r2SCAN run on Ta4Nb2Mn7H3 in R32, rhombohedral finished: largest atomic moment = 3.12 μB, magnetisation = 0.00 T, size of the spin polarisation at Fermi level = 0.00 %
r²SCAN+rVV10 run on RuIrO4 in Cmmm finished: largest atomic moment = 0.48 μB, magnetisation = 0.00 T, size of the spin polarisation at Fermi level = 0.00 %, lead of parallel spins over the best other order = -14.5 meV per magnetic atom
r2SCAN run on SrV3In5 in P4/nmm, tetragonal finished: largest atomic moment = 1.71 μB, magnetisation = 0.01 T, size of the spin polarisation at Fermi level = 4 %
r2SCAN run on Nd2Fe2O3Se2 in I4/mmm, tetragonal (remark: 4f moments left out) finished: largest atomic moment = 3.19 μB, magnetisation = 0.00 T, lead of parallel spins over the best other order = -46 meV per magnetic atom